First-principles data

crystal  space group  case  method  remark  surface energy [J/m2]
Ga3P2As  P3m1  (11-20) surface, 7.8 Å film  r2SCAN  doubtful: it includes the strain energy of another functional's geometry  0.81